Simulation summary

At the r2SCAN meta-GGA level, the coincidence interface of IrAl(110) with O-terminated α-quartz SiO2(0001) (10:6 coincidence cell, rotation angle 0°, SiO$_2$ strained by 1.4% and -0.6%) (remark: an idealized interface; a lower structure may exist; the partner has distorted) shows a shortest Al-O distance across the interface of 1.70 Å, a shortest Al-Si distance across the interface of 3.00 Å, a shortest Ir-O distance across the interface of 3.05 Å and a shortest Ir-Si distance across the interface of 4.02 Å.